Calculations on the recoil ejection of F from the surface of pristine Ge(100) in the p(2×2) buckled-dimer reconstruction after an uptake of 4.7 HF nm⁻² (individual trajectory of fluorine recoiling perpendicularly outward from the very top of the slab, initial kinetic energy 5.554 eV, 1 F–Ge bond to the surface, 0 K, 1.28 nm² cell) with r2SCAN molecular dynamics yield a magnetic moment within the F's atomic spheres (at 7.55 fs) of 0.00 μB, a magnetic moment within the F's atomic spheres (at 16.39 fs) of 0.00 μB, a magnetic moment within the F's atomic spheres (at 26.89 fs) of 0.34 μB, a magnetic moment within the F's atomic spheres (at 40.39 fs) of 0.45 μB and a magnetic moment within the F's atomic spheres (at 55.39 fs) of 0.50 μB. Calculations on the recoil ejection of F from the surface of initially bare cubic TaN(100), then modified (added F: 10.4 per nm²) (individual trajectory of fluorine recoiling perpendicularly outward from the very top of the slab, initial kinetic energy 6.123 eV, 1 F–Ta bond to the surface, 0 K, 0.77 nm² cell) with r2SCAN molecular dynamics yield a magnetic moment within the F's atomic spheres (at 7.21 fs) of 0.00 μB, a magnetic moment within the F's atomic spheres (at 16.39 fs) of 0.01 μB, a magnetic moment within the F's atomic spheres (at 28.96 fs) of 0.34 μB, a magnetic moment within the F's atomic spheres (at 42.3 fs) of 0.50 μB and a magnetic moment within the F's atomic spheres (at 59.14 fs) of 0.57 μB.